Cd2In2O5 in P63/mmc; GGA-PBE; density ρ 6.428 g/cm3; mean nearest-neighbour (NN) spacing 2.189 angstrom; a-axis length 3.593 angstrom; c-axis length 24.70 angstrom; avg. NN distance at the Cd site (4 neighbors) 2.216 angstrom